Calculated properties

Compound & System & Theory & Remark & Reaction threshold energy from thermochemistry at 0 K [eV] \\
\hline
gas-phase dissociative electron attachment e⁻ + ZnCl2(SMe2) → ZnCl(SMe2)⁻ (as loosely held pieces) + Cl & - & ωB97M-V//ωB97X-D3(BJ) & not checked against measurements & 2.68 \\
gas-phase dissociative ionization e⁻ + SbH2(tBu) → SbH(tBu) + H⁺ + 2 e⁻ & - & PBE0-D3(BJ)//ωB97X-D3(BJ) & not checked against measurements & 16.36 \\
gas-phase dissociative electron attachment e⁻ + PhNHMe → Ph⁻ + NHMe & parent molecule: N-methylaniline & PBE0-D3(BJ)//ωB97X-D3(BJ) & not checked against measurements & 3.29 \\
gas-phase ion-pair formation e⁻ + Ru(PhEt) → Ru⁻ + PhEt⁺ + e⁻ & PhEt: ethylbenzene & r2SCAN-D4//ωB97X-D3(BJ) & not checked against measurements; an atom's spin-orbit lowering may be too small & 9.53 \\
the gas-phase dissociative ionization e⁻ + HCNH → NH + CH⁺ + 2 e⁻ & parent molecule: iminomethyl radical & PBE0-D3(BJ)//ωB97X-D3(BJ) & not checked against measurements & 18.10 \\
the gas-phase dissociative ionization e⁻ + NCO → CO + N⁺ + 2 e⁻ & parent molecule: the neutral radical of the isocyanato ligand & CCSD(T)//ωB97X-D3(BJ) & not checked against measurements & 16.74 \\
BCl⁺ + I + 2e⁻ channel in electron ionization of gaseous BClI & - & CCSD(T)//ωB97X-D3(BJ) & not checked against measurements & 11.69 \\
the gas-phase dissociative electron attachment e⁻ + IrMeF3 → IrF3 + CH3⁻ & - & ωB97M-V//ωB97X-D3(BJ) & not checked against measurements; a ground state's spin is unsure & 2.04 \\
gas-phase ion-pair formation e⁻ + CoMe → Co⁺ + CH3⁻ + e⁻ & - & r2SCAN-D4//ωB97X-D3(BJ) & not checked against measurements; the double hybrid and the other functionals disagree & 10.47 \\
EI fragmentation FeCl(CO)$_{4}$ + e⁻ → [CO]⁺ + FeCl(CO)$_{3}$ + 2e⁻ (gas phase) & - & r2SCAN-D4//ωB97X-D3(BJ) & not checked against measurements; a ground state's spin is unsure & 15.13 \\
dissociative electron ionisation of an isolated MoOClBr molecule giving neutral MoOBr, Cl⁺ and 2 outgoing electrons & - & B2GP-PLYP-D3(BJ)//ωB97X-D3(BJ) & not checked against measurements & 17.35 \\
the gas-phase ion-pair formation e⁻ + In(dmae) → In⁺ + dmae⁻ + e⁻ & dmae: 2-dimethylaminoethoxo & CCSD(T)//ωB97X-D3(BJ) & not checked against measurements & 7.87 \\
gas-phase DEA reaction YHCl$_{2}$ + e⁻ → YHCl + Cl⁻ & - & r2SCAN-D4//ωB97X-D3(BJ) & not checked against measurements & 1.78 \\
HfHF$_{2}$⁺ + H + 2e⁻ channel in electron ionization of gaseous HfH$_{2}$F$_{2}$ & - & PBE0-D3(BJ)//ωB97X-D3(BJ) & not checked against measurements & 10.99 \\
the gas-phase ion-pair formation e⁻ + FeF(CO)3 → FeF(CO)2⁻ + CO⁺ + e⁻ & - & PBE0-D3(BJ)//ωB97X-D3(BJ) & not checked against measurements; a ground state's spin is unsure & 12.95 \\
electron-induced heterolytic dissociation Mo(C$_{6}$H$_{6}$)(CO)$_{3}$ → Mo(C$_{6}$H$_{6}$)(CO)$_{2}$⁻ + CO⁺ in the gas phase & - & ωB97M-V//ωB97X-D3(BJ) & not checked against measurements & 15.23 \\